Simulation summary

Co7Ge3Si in P3m1
functional: r²SCAN
remark: doubtful
formation energy: -0.04 eV/atom

Nb4GeC2Sb in P-6m2, #187, Al substitutional on Ge (AlGe), on 1 of 4 sublattice sites
functional: r2SCAN+rVV10
density of states within about 0.4 eV of the Fermi level: 0.447 states/eV per atom

SnSe in P21/m, #11
functional: r2SCAN+rVV10
onset of strong absorption (10 per μm): 1.149 eV
reflectance at 589 nm: 56.58 %
refractive index at 589 nm: 4.976
extinction coefficient at 589 nm: 3.182
refractive index at 193 nm: 0.941
extinction coefficient at 193 nm: 2.049
measured: SnSe (Pnma): refractive index = 3.595 (extrapolated to infinite wavelength)

ZrMoN in P4/nmm, (110) surface, 9.0 Å film
functional: r²SCAN
work function: 3.64 eV

Ta2Nb4C3N3 in P-3m1, #164, neutral interstitial C (C_i), 48-atom simulation cell, with respect to the elemental phases
functional: PBEsol
formation energy: 4.45 eV

Ca2Pd4SnGe3 in C222, #21, Ga substitutional on Ge (GaGe) (4-fold site), on 1 of 9 sublattice sites
functional: mBEEF
density of states within about 0.4 eV of the Fermi level: 0.441 states/eV per atom

ScPt6Zn in P4/mmm, #123, Hg substitutional on Zn (HgZn), on 1 of 4 sublattice sites
functional: LDA
remark: doubtful: it includes the strain energy of another functional's geometry
substitution energy: 1.48 eV

Sr5MgIn4 in P4/mmm, #123
functional: r2SCAN+D4
density of states within about 0.2 eV of the Fermi level: 0.516 states/eV per atom

BaAl2Ti2O8 in P-3, #147, Zn substitutional on Al (ZnAl), on 1 of 4 sublattice sites
functional: HSE06
calculated widest gap near the Fermi level: 5.450 eV
net spin moment of the cell: 1 μB
largest spin moment on one atom: 0.197 μB

(001)-oriented Cu2InSn surface in Pmmn, #59, thickness t = 21.3 Å
functional: SOGGA
density of states within about 0.2 eV of the Fermi level: 0.380 states/eV per atom

(101)-oriented BaLa4 surface in I4/mmm, #139, thickness t = 3.7 Å
functional: PET-OMat-S (machine-learned potential)
surface energy: 0.62 J/m2

(110)-oriented RhNiCu4 surface in P4/mmm, #123, thickness t = 5.4 Å
functional: LDA
remark: doubtful
work function: 5.05 eV

AlGeTe3 in Cmc21, sheet, 1 layer
functional: r2SCAN+rVV10
cleavage energy: 0.27 J/m2

(111)-oriented vacancy-ordered double perovskite Rb2HfCl6 surface in Fm-3m, #225, thickness t = 11.7 Å
functional: r²SCAN
electron affinity: 2.57 eV

Ta3Si2 in P4/mbm, #127, neutral vacancy on the Ta sublattice (VTa) (6-fold site), periodic cell with 30 atoms
functional: AM05
density of states within about 0.4 eV of the Fermi level: 0.431 states/eV per atom

Y3PtGa3Sn2 in P31m
functional: r²SCAN
density of states within about 0.4 eV of the Fermi level: 0.443 states/eV per atom